Compound & Space group & Method & Result \\
\hline
ilmenite-type MnSnO$_3$ & R$\bar{3}$, rhombohedral & r2SCAN+U & m$_e$* 0.30 m_e \\
AuZn$_2$Sn & Cm, monoclinic & r2SCAN meta-GGA & mean Bader charge on gold atoms -0.84 e; mean Bader charge on zinc atoms 0.28 e; mean Bader charge on tin atoms 0.28 e \\
kesterite AgCuZnSnSe$_4$ & - & r2SCAN+rVV10 & shear modulus G 20.0 GPa; Young's modulus 54.1 GPa; Poisson's coefficient ν 0.35; ρ$_{calc}$ 5.74 g/cm^3; bulk modulus B 62.1 GPa; universal anisotropy index A^U 0.91 \\
Rb$_3$K(TeO$_3$)$_2$ & P$\bar{3}$m1, trigonal & r2SCAN shifted to the HSE06 gap & n$_o$(589 nm) 1.77; refractive index n$_c$ at 589 nm 1.67 \\